Simulation summary

EAM (force field) predicts that Ti2Al5 in R-3m (remark: without LO-TO splitting) has a highest optical phonon frequency at Γ of 287 cm^-1. MACE-MPA-0+D3(BJ) (machine-learned potential) predicts that CBr₂Se₄ in Pna2₁, #33 (remark: doubtful: it relaxed to a cell whose proportions differ from the given one's by over 8%; without LO-TO splitting) has a highest optical phonon frequency at Γ of 738 cm^-1. MACE-MPA-0 (machine-learned potential) predicts that CuCa₂GaTe₄ in I4̄2m, #121 (remark: without LO-TO splitting) has a highest optical phonon frequency at Γ of 191 cm^-1. PET-MAD-S 1.6 (machine-learned potential) predicts that Bi₂ScS₄I in C2/m, #12 (remark: without LO-TO splitting) has a highest optical phonon frequency at Γ of 292 cm^-1. MACE-MPA-0 (machine-learned potential) gives FeCu2Al4 in I4/mmm (remark: without LO-TO splitting) a highest optical phonon frequency at Γ of 327 cm^-1. DFT (PBEsol) predicts that Co₂NiAl₂ in R3m, #160 (remark: without LO-TO splitting) has a highest optical phonon frequency at Γ of 401 cm^-1. SevenNet-0 (machine-learned potential) gives Sc₂Sn₂O₇ in C2/m, #12 (remark: without LO-TO splitting) a highest optical phonon frequency at Γ of 914 cm^-1. SevenNet-0 (machine-learned potential) predicts that Ti4CoAu in P4/mmm (remark: without LO-TO splitting) has a highest optical phonon frequency at Γ of 243 cm^-1. DFT (PBEsol) predicts that TlMgBiI6 in P312 (remark: without LO-TO splitting) has a highest optical phonon frequency at Γ of 205 cm^-1. DFT-LDA gives a 2D form of SnSe (tin monoselenide) (remark: without LO-TO splitting) a highest optical phonon frequency at Γ of 200 cm^-1. PET-OMAD-S (machine-learned potential) predicts that Ti₃Pb in I4/mmm, #139 (remark: without LO-TO splitting) has a highest optical phonon frequency at Γ of 250 cm^-1. DFT (PBEsol) predicts that AgHS in Pmc2₁, #26 (remark: without LO-TO splitting) has a highest optical phonon frequency at Γ of 2475 cm^-1. MACE-MPA-0 (machine-learned potential) gives ZrV2C in Cmcm (remark: without LO-TO splitting) a highest optical phonon frequency at Γ of 415 cm^-1. DFT (PBEsol) gives Pb₂MgZnTe₄ in Pm, #6 (remark: without LO-TO splitting) a highest optical phonon frequency at Γ of 266 cm^-1. PET-OMat-S (machine-learned potential) predicts that Y₂Pd₂O₅ in P4₂/m, #84 (remark: without LO-TO splitting) has a highest optical phonon frequency at Γ of 581 cm^-1. EAM (force field) gives Pt₅Ni₇ in Cm, #8 (remark: without LO-TO splitting) a highest optical phonon frequency at Γ of 272 cm^-1. HSE06+D3 gives SnF₄ (tin tetrafluoride) in C2/c, #15 (remark: without LO-TO splitting) a highest optical phonon frequency at Γ of 554 cm^-1. rVV10 gives V₂Se₅ in Pmmn, #59 (remark: without LO-TO splitting) a highest optical phonon frequency at Γ of 439 cm^-1. DFT (PBEsol) gives FeZn₆ in Fm3̄m, #225 (remark: without LO-TO splitting) a highest optical phonon frequency at Γ of 275 cm^-1. PET-MAD-S 1.6 (machine-learned potential) gives Mg₃Zn₅S₆Se₂ in P3m1, #156 (remark: without LO-TO splitting) a highest optical phonon frequency at Γ of 407 cm^-1. MACE-MPA-0 (machine-learned potential) predicts that Cd₃Hg₃Se₅Te in C2/m, #12 (remark: without LO-TO splitting) has a highest optical phonon frequency at Γ of 137 cm^-1. PET-OMat-S (machine-learned potential) gives Ba₂SrCoSe₆ in Fm3̄m, #225 (remark: without LO-TO splitting) a highest optical phonon frequency at Γ of 262 cm^-1. r2SCAN meta-GGA predicts that FeW₃ in Fm3̄m, #225 (remark: without LO-TO splitting) has a highest optical phonon frequency at Γ of 213 cm^-1. r2SCAN meta-GGA gives UV₂ in Fd3̄m, #227 (uniaxial [001] strain of +4.5%) (remark: without LO-TO splitting) a highest optical phonon frequency at Γ of 318 cm^-1.